We ran r²SCAN on Rh3CoGa2 (P2/m) and found that its lowest zone-center optical phonon frequency (negative if imaginary) is 86.70 cm⁻¹.
We ran PBEsol on rhombohedral AgScSeTe (R-3m) (under 1 GPa) and found that its lowest zone-center optical phonon frequency (negative if imaginary) is 57.46 cm⁻¹.
When tetragonal Hg4S2SeTe (I-42m) (fixed Cd4S2SeTe cell) is calculated with MACE-MPA-0 (machine-learned potential), the lowest zone-center optical phonon frequency (negative if imaginary) is 13.04 cm⁻¹.
When tetragonal Au2RhSc (P4/mmm) (uniaxial strain ∥ [110]: -3%) is calculated with PBEsol, the lowest zone-center optical phonon frequency (negative if imaginary) is 96.26 cm⁻¹.
When cubic LiPbRuTa (F-43m) is calculated with PET-MAD-S 1.6+D3(BJ) (machine-learned potential), the lowest zone-center optical phonon frequency (negative if imaginary) is 139.2 cm⁻¹, the average κ_L at room temperature is 7.680 W/m·K and the orientation-averaged phonon thermal conductivity at room temperature for isotopically pure material is 7.716 W/m·K.
When cubic NiPt7 (Fm-3m) ((001) in-plane biaxial strain of -1%) is calculated with MACE-MPA-0 (machine-learned potential), the lowest zone-center optical phonon frequency (negative if imaginary) is 64.57 cm⁻¹.
We ran r²SCAN on hexagonal STi2 (P63/mmc) (fixed Ti2Se cell) and found that its lowest zone-center optical phonon frequency (negative if imaginary) is 108.0 cm⁻¹.
We ran PBEsol on tetragonal BrLi2N3 (P4/mbm) and found that its lowest zone-center optical phonon frequency (negative if imaginary) is -117.2 cm⁻¹, its ⟨ε_∞⟩ is 3.448, its long-wavelength index of refraction (isotropic average) is 1.857 and its optical anisotropy Δn (n_e − n_o) is -0.244.
When Ta3NbW2Cu2 (Pmm2) is calculated with PBEsol, the lowest zone-center optical phonon frequency (negative if imaginary) is 96.94 cm⁻¹, the λ is 0.715 and the electron mean free path at room temperature is 3.795 nm.
When BeZnS2 (P-4m2) (+3% biaxial strain in the (001) plane, other dimensions held) is calculated with PBEsol, the lowest zone-center optical phonon frequency (negative if imaginary) is 147.2 cm⁻¹.
We ran HSE06 on tetragonal GaPPd2Sr (I4mm) and found that its lowest zone-center optical phonon frequency (negative if imaginary) is 62.21 cm⁻¹.
We ran PBEsol on tetragonal In2N4ScY (P4/mmm) ((001) in-plane biaxial strain of +3.6%) (remark: doubtful) and found that its lowest zone-center optical phonon frequency (negative if imaginary) is -185.1 cm⁻¹.